Calculated properties

Compound & System & Method & Remark & Result \\
\hline
low-cristobalite SiO$_2$(101) (single-silanol coverage: 4.9 nm⁻²) & band of the antisymmetric In-C stretch of CH3 bonded to In (one mode per cell) at the reacting site after the step O-H* + InMe3 → O-InMe2* + CH4, cell area 1.6 nm² & rev-vdW-DF2 & not checked against measurements; the product may have lower forms & infrared band strength per cell for out-of-plane polarisation 0.0 km/mol \\
clean 2×1-reconstructed Si(001) surface & band of the bend of SiH bonded to three Si (2 modes per cell) at the reacting site after the step SiH2Cl2(g) → SiHCl2* + H* (at the two atoms of one dimer (bare Si and bare Si)), cell area 2.4 nm² & r2SCAN+rVV10 & not checked against measurements; this method's intensities are noisy on Si and Ge, and weak ones by twofold or more; the product may have lower forms & infrared band strength per cell for out-of-plane polarisation 1.2 km/mol \\
β-Si3N4(0001) with 6.0 NH2 and 6.0 NH per nm² & band of the umbrella of CH3 bonded to C (2 modes per cell) at the reacting site after the step N-H* + Hf(MeCp)2Me(OMe) → N-Hf(MeCp)2(OMe)* + CH4, 1.5 nm² cell & PBEsol & not checked against measurements; the product may have lower forms; rough, from few k-points & per-cell infrared absorption intensity summed over x and y in the surface plane 2.3 km/mol \\